DFT results

Crystal	Symmetry	Theory	Result
Ca3Au	Cmcm	r2SCAN meta-GGA	electronic DOS at the Fermi energy 0.85 per eV per atom
Co2ScSnO6	R3	r2SCAN+U	in-plane (ab) hole effective mass 3.2 m₀; hole effective mass along the c axis 2.5 m₀
Nb₃SrBa₄O₁₂	Im-3m, cubic	r2SCAN meta-GGA	ωp 1.57 eV; root mean square (RMS) electron velocity on the Fermi surface 2.34 ×10⁵ m/s; product of electrical resistivity ρ and carrier mean free path λ 48.0 ×10⁻¹⁶ Ω m²; spin polarisation of the current 90 %
Pt₅ZrP	P4/mmm, tetragonal	r2SCAN meta-GGA	real part of the relative permittivity at 633 nm 11; Im(ε) at 633 nm 29